Simulation summary

1. amorphous InGaZnO4 of low density (5.53 g/cm³), Ga atom (bonded to 4 O; 3.09 Å from the defect) at an O vacancy holding two H (charge 0; as two H on metals; the missing O was bonded to 1 In, 1 Ga and 1 Zn; nearest metals Zn at 2.6 Å, In at 2.6 Å, Ga at 2.7 Å, Zn at 2.9 Å and Zn at 3.2 Å): HSE06 on r²SCAN geometries (remark: such values missed their lab check; a learned potential made the glass) quadrupole interaction constant C_Q of the ⁷¹Ga nucleus 12.9 MHz
2. aqueous cleavage of the Si-O bond of Si(C3H7)(OH)2-OSiH3 (a cluster model of a low-k film or a silane's monolayer) by F⁻, microsolvated by 3 extra waters, 1 mol/L etchant, associative route: ωB97M-V/SMD//B3LYP-D4 (remark: this method missed its lab check) gas-phase ΔEel part of the activation Gibbs energy at 25 °C -87.0 kJ/mol, implicit-solvent correction to the activation free energy at 25 °C 70.1 kJ/mol, contribution of the zero-point energy change to the free energy of activation at 25 °C 17.4 kJ/mol, thermal correction to ΔH‡ at 25 °C (ZPE not included) -6.5 kJ/mol, −TΔS contribution to ΔG‡ at 25 °C 71.8 kJ/mol